compound	space group	system	theory	remark	result
cobalt disilicide	Fm-3m, #225	site-exchange disorder, Bragg–Williams order parameter 0.50, with 1 for perfect order and 0 for complete disorder, initialized ferromagnetically	PBEsol	the lattice partly rebuilt itself on relaxing; a cell changed shape, which a film might not allow; not fully relaxed	approximate Co share of the projected DOS at the Fermi level 82 %; approximate Si share of the projected DOS at the Fermi level 18 %
amorphous mixed oxide of indium, gallium and zinc in the atomic proportions 3:2:1	-	O atom (neighbours Ga at 1.82 Å (which has 4 O), Ga at 1.93 Å (4 O), In at 2.08 Å (5 O); 2.7 Å from the defect) at an O vacancy (charge +2; the missing O was bonded to 2 In and 1 Ga; nearest metals In at 2.0 Å, In at 2.4 Å, Ga at 2.6 Å, Ga at 3.0 Å and Ga at 3.4 Å), 1 eV smearing, energy calibration from the experimental ZnO peak position	LAK with a full core hole on r²SCAN geometries	not checked against measurements; a learned potential made the glass	O K-edge absorption intensity at the top of peak 1 of 3 (as a cross section) 1.24 Mb; O K-edge XANES peak height (absolute cross section, 2nd of 3 peaks) 0.97 Mb; maximum cross-section of the 3rd of 3 peaks in the O K-edge absorption spectrum 0.36 Mb
divanadium nitride	P-31m, #162	gold diffusion by exchange with a vacancy, V-site substitutional–vacancy pair, vacancy also on the V site	optB86b-vdW on r²SCAN geometries	not checked against measurements; the host rearranges differently round the pair and the lone vacancy	solute–vacancy binding energy (positive = attractive) 1.06 eV
a-GaZnO (Ga:Zn = 1:2)	-	Ga atom (bonded to 4 O; 3.61 Å from the defect) at an O vacancy with one H 3.8 Å away (charge -1; as H on metal; the missing O was bonded to 2 Ga and 1 Zn; the metals nearest to the vacant site are Zn at 1.7 Å, Ga at 1.8 Å, Zn at 2.1 Å, Zn at 2.4 Å and Zn at 2.8 Å)	r2SCAN	such values missed their lab check; a learned potential made the glass; metals trap two of the electrons, and in HSE06 such forms are almost never as stable as charge +1	⁷¹Ga quadrupolar coupling constant C_Q -11.4 MHz; electric-field-gradient (EFG) asymmetry η 0.81